DFT results

With r2SCAN, we obtain for Li2CaO2 (lithium calcium oxide) [Pnma, orthorhombic] a mass per unit volume of 2.87 g/cm3, an energy relative to competing phases of 124 meV per atom and an E_coh per atom of 4.53 eV/atom.
Calculations on MgTa2C3 (magnesium tantalum carbide) [C2/m, monoclinic] with r2SCAN yield a mass per unit volume of 10.39 g/cm3, an energy relative to competing phases of 112 meV per atom, an E_coh per atom of 7.09 eV/atom and a density of states at the Fermi level of 0.15 per eV per atom.